- hexagonal MgMoN2 (magnesium molybdenum nitride) (P63/mmc, hexagonal), Pd_Mg defect, 1 out of 8: PBEsol computed widest gap near the Fermi level 0.701 eV, computed gap between filled and empty levels 0.000 eV
- rhombohedral YZr2Cu9 intermetallic (R-3m, rhombohedral), Y_Zr^0 defect, 36-site supercell, all Δμ = 0 relative to the elemental phases: HSE06 (remark: doubtful: it includes the strain energy of another functional's geometry) formation energy -0.05 eV